Calculations on Ta3Mo in Pmma, No. 51 with DFT (r2SCAN) yield an interband ε2 (0.5 eV) of 83, an interband ε2 (0.75 eV) of 54, an interband ε2 (1 eV) of 42, an interband ε2 (1.25 eV) of 23, an interband ε2 (1.5 eV) of 18 and an interband ε2 (2 eV) of 16.
With r2SCAN+rVV10, we obtain for BiInS3 in Ama2, No. 40 (remark: elastically unstable) an elastic constant (C44) of -9.8 GPa, an elastic constant (C55) of 27.3 GPa and an elastic constant (C66) of 17.2 GPa.
Calculations on Bi3InS6 in P2_1/m, No. 11 with r2SCAN+rVV10 yield an elastic constant (C46) of 5.0 GPa.
Calculations on Ti5Sn in P-62m, No. 189 with DFT (r2SCAN) yield a magnetisation of 0.047 T and a spin polarisation at Fermi level of -17 %.
With r2SCAN+rVV10, we obtain for Pb5H2Cl12 in P-1, No. 2 a field gradient Vzz (H) of 1.77 ×10²¹ V/m², a field gradient's asymmetry (H) of 0.03, a quadrupole coupling size (H) of 0.122 MHz and a highest NQR line (H) of 0.093 MHz.
Calculations on LuGeTe3 in P-31m with r2SCAN+rVV10 yield an electrons per atom (filled shells, Lu 5d) of 1.9, an electrons per atom (filled shells, Lu 4f) of 14, a band centre from the valence band top (filled shells, Lu 4f) of -4.86 eV, an electrons per atom (filled shells, Ge 4s) of 1.4, a band centre from the valence band top (filled shells, Ge 4s) of -8.98 eV and an electrons per atom (filled shells, Ge 4p) of 2.5.
Calculations on La2CuTiO6 in P2_1/c, No. 14 with r2SCAN shifted to the HSE06 gap yield a refractive index at 589 nm (at 55° from a) of 2.21, a refractive index at 589 nm (along b) of 2.24 and a refractive index at 589 nm (at 19° from c) of 2.25.
With r2SCAN shifted to the HSE06 gap, we obtain for K2BeSi4O10 in P2_1/c, No. 14 a refractive index at long wavelengths of 1.52, an electronic permittivity of 2.32, a refractive index at 589 nm of 1.53, a birefringence at long wavelengths of 0.015, a birefringence at 589 nm of 0.016 and a Abbe number of 82.
With r2SCAN+rVV10, we obtain for TeS7Cl2 in Pnma, No. 62 a mean Bader charge (Te) of 1.30 e, a mean Bader charge (S) of -0.03 e and a mean Bader charge (Cl) of -0.54 e.
With r2SCAN+U+rVV10, we obtain for belloite (Cu(OH)Cl) an electrons per atom (filled shells, Cu 3d) of 9.2, a band centre from the valence band top (filled shells, Cu 3d) of -3.41 eV, an electrons per atom (filled shells, O 2p) of 5.1, a band centre from the valence band top (filled shells, O 2p) of -4.25 eV, an electrons per atom (filled shells, H 1s) of 0.3 and a band centre from the valence band top (filled shells, H 1s) of -6.42 eV.
Calculations on Rb3LuP2 in Ibam, No. 72 with r2SCAN + spin-orbit coupling yield a valence spin splitting of 0.00 meV, a valence spin splitting coefficient α of 0.00 eV Å, a conduction spin splitting of 0.00 meV and a conduction spin splitting coefficient α of 0.00 eV Å.
Calculations on BaGa(BO3)F2 in P6_3/m, No. 176 with DFT (r2SCAN) yield a r2SCAN gap without the coupling of 6.02 eV.